Computed values

With r²SCAN, we obtain for an O atom (bonded to 2 In and 2 Zn at 2.05 to 2.23 Å) in underdense amorphous InGaZnO4 of density 5.24 g/cm³ (quenched sample no. 7, free of defects) (remark: such values missed their lab check; a learned potential made the glass) a ¹⁷O C_Q of 6.05 MHz and an electric field gradient asymmetry parameter of 0.44.